Simulation summary

Compound  System  Method  Remark  Net s spin on the atom (in its PAW sphere) [electrons]
amorphous InGaZnO4 of low density (5.53 g/cm³)  H atom (neighbours Ga at 1.66 Å (which has 3 O), Zn at 1.75 Å (3 O); nearest O at 2.65 and 2.68 Å) at an O vacancy holding one H (charge 0; as H on metal; the missing O was bonded to 1 In, 1 Ga and 2 Zn; nearest metals Ga at 1.9 Å, Zn at 2.0 Å, In at 2.2 Å, Zn at 2.7 Å and Ga at 3.5 Å)  HSE06 on r²SCAN geometries  a learned potential made the glass; it may ionize in a larger cell; this form is never the stable one in HSE06  0.007